Computed values

formula, space group, system, functional, remark, result
"aqueous conversion of [Ru(HO2)(OH)4(H2O)]⁻ (octahedral, triplet, ligand bound by 1 O, protonated at O) to [Ru(HO2)(OH)4]⁻ (trigonal bipyramidal, singlet, ligand bound by 1 O, protonated at O)", -, "balanced by liquid water; ligand, in any protonation state: peroxide", LC-ωPBE-D3(BJ)/SMD//B3LYP-D4 with no outer waters, not checked against measurements, standard-state Gibbs free energy change (25 °C) 16.9 kJ mol⁻¹
"interfacial Cu in the Mo(110)/Ta-TaN(0001) coincidence interface (Ta-terminated TaN, WC structure type)", -, "one impurity atom per 1.05 nm², near-coincidence match of 15:14 surface cells, in-plane rotation 0.4°, misfit accommodated by straining TaN 1.4% and -0.7%", r2SCAN, "this method missed its lab check; an idealized interface, with no sites tried inside the TaN; the host has moments that may be an artifact", "change in Griffith work of interfacial separation per solute atom (Rice-Wang, negative if embrittling), solute on the TaN fracture surface -0.81 eV; ΔW_sep (solute on the TaN fracture surface) -0.12 J m⁻²"
5-fold site on the ScF3(100) surface, -, "reaction ScBr2* + F* + SiBr4(g) → ScBr3* + SiFBr3(g) at a top Sc atom (originally bonded to 5 F), in-plane supercell area: 1.62 nm2", ωB97M-V//r2SCAN+rVV10, not checked against measurements; a state may be metastable, reaction energy of the ligand's uptake 0.03 eV
"4H-SiC(000-1), with one H on each top C atom", -, "band of the C-H stretch of CH bonded to three Si (12 modes per cell), 1.0 nm² cell", r2SCAN+rVV10, -, harmonic frequency ω of the band's lowest-frequency mode 2981 cm-1; harmonic frequency ω of the band's highest-frequency mode 2986 cm-1
Cl at the Σ5 symmetric tilt grain boundary on the (310) plane with [001] tilt axis in fcc Rh, -, 1 solute atom per 0.91 nm², r2SCAN, this method missed its lab check, "solute binding energy at the most stable site relative to a substitutional site in bulk Rh, negative if bound -1.62 eV"
gaseous TeH(NCO), -, name: hydrido(isocyanato)tellurium, ωB97M-V without VV10//ωB97X-D3(BJ), -, dipole moment 2.86 D
second intermediate in the aqueous cleavage of the Hf-O bond of Hf(OH)3-OTi(OH)3 (a cluster model of doped or mixed HfO2) by H2O2 (keeping its O-O bond), -, "3 further explicit waters, etchant at 1 mol/L, a path on which the metal first binds the new group; at this point: with the bond whole and a new group other than water on the metal", B3LYP-D4/C-PCM, -, Hf-O bond distance (bond to the leaving group) 2.249 Å
a-In–Ga–Zn–O with cation ratio In:Ga:Zn = 1:1:2, -, "O atom (bonded to 1 In and 3 Zn at 1.97 to 2.11 Å), quenched structure 3, no defects", r2SCAN with semicore states, such values missed their lab check; a learned potential made the glass, C_Q (e²qQ/h) of ¹⁷O 3.19 MHz
gas-phase dissociative ionization e⁻ + SnH(NMe2) → Sn(NMe2)⁺ + H + 2 e⁻, -, -, PBE0-D3(BJ)//ωB97X-D3(BJ), not checked against measurements, reaction threshold energy from thermochemistry at 0 K 8.96 eV
clean Mo(110), -, "surface Mo atom (bonded to 10 Mo, and to N and Sn of the adsorbate; 0.2 Å above the adsorbate-free surface's top heavy atom; one of 3 alike) beside reacted Sn(NMe2)4 (split into C4H12N2Sn (on Mo) and 2 × C2H6N (on Mo)), coverage 0.89 × 10¹⁴ cm⁻²", r2SCAN+rVV10, other products may be lower, minimum Mo–Mo bond length 2.67 Å; longest Mo-Mo bond distance 3.28 Å; Mo(surface)-N(adsorbate) bond distance 2.27 Å; Mo(surface)-Sn(adsorbate) bond distance 3.06 Å
gaseous TaF3(OH), -, name: trifluoro(hydroxo)tantalum, ωB97M-V//ωB97X-D3(BJ), -, "tantalum 5d content of the orbital vacated by vertical electron removal 61 %; tantalum 6s content of the orbital vacated by vertical electron removal 22 %; fluorine 2p content of the orbital vacated by vertical electron removal 9 %; ionized-orbital character not attributable to occupied free-atom shells (vertical ionization) 5 %; r_rms (ionized orbital, vertical ionization) 1.4 Å"
Lu2Ni2In, Cmmm, "r2SCAN structure, axes c < a < b", PBEsol, -, "resistivity–mean free path product for transport along a, constant-λ approximation 9.76 ×10⁻¹⁶ Ω m²; product of bulk resistivity and electron mean free path for current along b, with constant mean free path 27.4 ×10⁻¹⁶ Ω m²; c-axis ρ₀λ figure of merit in the constant-mean-free-path approximation 11.5 ×10⁻¹⁶ Ω m²; product of bulk resistivity and electron mean free path ρ0λ (constant λ, conductivity averaged over directions) 13.3 ×10⁻¹⁶ Ω m²"
initially bare amorphous InGaZnO4 surface after substitution of 2 Cl for each of 6.0 O atoms per nm², -, in-plane supercell area: 1.16 nm2, r2SCAN+rVV10, "a rebuilt layer, which a real surface needn't reach; one patch of a glass that a learned potential made", "pre-modification mean Bader charge, lifted surface Ga bonded to 3 added Cl 1.89 e; Bader charge after modification (mean), lifted surface Ga bonded to 3 added Cl 1.73 e; average length of the intact Ga–O back bonds before surface modification (lifted surface Ga bonded to 3 added Cl) 1.923 Å; final mean length of the Ga–O back bonds that survive modification, for surface Ga lifted and bonded to 3 added Cl 1.910 Å"
reaction dmbd* → CH3C(CH)C(CH2)CH3* + H* on Ru/Si-terminated CsCl-type RuSi(110), -, "dmbd: 2,3-dimethylbutadiene", RPBE//rev-vdW-DF2, not checked against measurements, ΔEr (each adsorbed species calculated separately) 0.47 eV
HgCd2, I4/mmm, crystal structure from r2SCAN, PBEsol, -, "ballistic-limit conductance per cross-sectional area, current crossing the (001) plane 0.701 ×10¹⁵ S/m²; ballistic-limit conductance per cross-sectional area, current crossing the (100) plane 0.678 ×10¹⁵ S/m²; ballistic-limit conductance per cross-sectional area, current crossing the (110) plane 0.688 ×10¹⁵ S/m²; ballistic-limit conductance per cross-sectional area, current crossing the (101) plane 0.706 ×10¹⁵ S/m²; ballistic-limit conductance per cross-sectional area, current crossing the (111) plane 0.707 ×10¹⁵ S/m²"
clean Cu(111), -, "C atom (in C2H5Zn; bonded to 2 H, C and Zn) of reacted ZnEt2 (split into C2H5Zn (on Cu) and C2H5 (on Cu)), coverage 0.67 × 10¹⁴ cm⁻²", r2SCAN ΔSCF on r2SCAN+rVV10 geometries, not checked against measurements; other products may be lower, "core-level C 1s binding-energy shift (relative to C bonded to 2 H, C and Zn in gaseous ZnEt2, after adding the adsorbate-free surface's work function) -1.44 eV; initial-state part of the C 1s shift (relative to C bonded to 2 H, C and Zn in gaseous ZnEt2, after adding the adsorbate-free surface's work function) 0.72 eV; final-state (screening) part of the C 1s shift (relative to C bonded to 2 H, C and Zn in gaseous ZnEt2, after adding the adsorbate-free surface's work function) -2.16 eV"